Within DFT (LDA), ordered Zn0.1Cd0.1Hg0.8S0.4Se0.6 (space group C222, orthorhombic) (remark: doubtful: it includes the strain energy of another functional's geometry) is found to have an energy of mixing from CdHg4S2Se3 and ZnHg4S2Se3 in the I-4m2 structure of -3.367 meV/atom.